- AlGeBi [#1]: r2SCAN+rVV10 density ρ 6.73 g/cm^3, energy relative to competing phases 55 meV atom⁻¹, cohesive energy per atom 3.40 eV atom⁻¹, density of states at the Fermi level 0.21 per eV per atom
- TiVZn4 [#216], j: 0.45, double counting: fixed, bands: r2scan, kelvin: 600: r2SCAN+DMFT at 600 K with J = 0.45 eV and a fixed double counting, paramagnetic DMFT-calculated electronic gap of the paramagnet 0.0 eV, largest long-lived local moment of the paramagnet along a single axis from dynamical mean-field theory 0.92 μ_B, maximum root-mean-square z component of the instantaneous local moment in DMFT 2.05 μ_B
- Ti6Fe4GeC6As [Pmm2]: r2SCAN meta-GGA bulk elastic modulus 194 GPa
- CoInTeO5 [#2]: r2SCAN+U+rVV10 calculated smallest valence-to-conduction band separation at the same k-point 2.24 eV
- LaVF7 [P21/c]: r2SCAN+U+rVV10 ΔEf -3.67 eV atom⁻¹
- CaMn3Cu2 [#191]: r2SCAN meta-GGA largest local moment 4.00 μ_B, magnetic polarization J 0.40 T, abs(P(EF)) 5 %, E(lowest non-FM order) − E(FM) -89 meV per magnetic atom
- Co2OBr2 [#70]: r2SCAN+rVV10 mean atomic volume 17.3 Å3/atom
- CuPdO2 [#47]: r2SCAN meta-GGA magnetization M 0.00 μB/atom
- Zn2MoTc2N6 [Cm]: r2SCAN meta-GGA G-modulus 90.7 GPa, modulus of elasticity in tension 240 GPa
- Mn2CuAl [#123], (101) face: r2SCAN meta-GGA surface formation energy 1.65 J/m^2
- Rb2HgP [#166]: r2SCAN+rVV10 bulk elastic modulus 18 GPa
- HgNi3O4 [P63/mmc]: r2SCAN+U mean atomic volume 10.8 Å3/atom
- V-phase Ti4Ni4Si7: r2SCAN meta-GGA mean atomic volume 12.8 Å3/atom
- Si2Te3 [C2/c]: rev-vdW-DF2 density ρ 4.55 g/cm^3, energy relative to competing phases -11 meV atom⁻¹ [lab value: Si2Te3 (hexagonal, P-31c): density 4.5 g/cm³]
- BiO2 [#15]: r2SCAN meta-GGA ΔEf -1.09 eV atom⁻¹
- NiPd2O5 [#14]: r2SCAN+U density ρ 7.03 g/cm^3, energy relative to competing phases 35 meV atom⁻¹
- Nb6Si [#12], compare: mixture: BEEF-vdW against the same mixture relaxed again formation energy from competing phases (BEEF-vdW) 9 meV atom⁻¹
- Hf2CuSi3 [Pmmn]: r2SCAN meta-GGA density ρ 8.98 g/cm^3, energy relative to competing phases 11 meV atom⁻¹, cohesive energy per atom 5.70 eV atom⁻¹, density of states at the Fermi level 0.21 per eV per atom
- Mn5Ir3 [#65]: r2SCAN meta-GGA ΔEf -0.42 eV atom⁻¹
- β-Si3N4: diffusion Monte Carlo on cohesion (with LDA's fixed nodes) atomisation energy per atom calculated with diffusion QMC 6.09 eV atom⁻¹ [lab value: Si3N4 (α, P31c): cohesive energy 3993.2 kJ/mol]
- Ti9N [#12]: r2SCAN meta-GGA density ρ 4.62 g/cm^3, energy relative to competing phases 36 meV atom⁻¹, cohesive energy per atom 5.10 eV atom⁻¹, density of states at the Fermi level 0.79 per eV per atom
- LiSm2YTe5 [C2/m]: r2SCAN+rVV10 ΔEf -1.62 eV atom⁻¹
- RuSiO6 [#2]: r2SCAN+rVV10 ΔEf -1.52 eV atom⁻¹
- LuFe4Si2 [#58]: r2SCAN meta-GGA density ρ 7.92 g/cm^3, energy relative to competing phases 12 meV atom⁻¹, cohesive energy per atom 5.01 eV atom⁻¹, density of states at the Fermi level 0.49 per eV per atom